We ran r2SCAN+D3(BJ) on TiBr2I2 [Cmmm, No. 65] (+1.8% shear, axes [001] and [100]) (remark: doubtful) and found that its mean electron mass is 0.59 electron masses.
We ran r²SCAN on K4F3Br [Pmmm] and found that its energy of formation is -2.62 eV per atom.
We ran GGA-PBEsol on Rh2Ni2WNb [Imm2, No. 44] and found that its lowest optical phonon at the zone centre (negative if imaginary) is -70.83 cm⁻¹.
We ran r²SCAN on BiCu3Te4 [C2/m, No. 12] and found that its energy of formation is -0.01 eV per atom.
When FeLi4N2 [Immm, No. 71] is calculated with GGA-PBEsol (remark: doubtful: this method may have relaxed the cell to another structure than the given one), the bulk modulus is 47 GPa.
When Ga3BN2P2 [P3m1] is calculated with PBEsol+D3(BJ), the density of states within about 0.2 eV of the Fermi level is 0.051 states/eV per atom.
We ran PBE0 on Al2SSe2 [I41md, No. 109] and found that its calculated smallest direct gap is 4.286 eV.
We ran GGA-PBEsol on KBrCl6 [C2/m, No. 12] (remark: doubtful: it relaxed to a cell whose proportions differ from the given one's by over 8%) and found that its energy of formation is -0.61 eV per atom.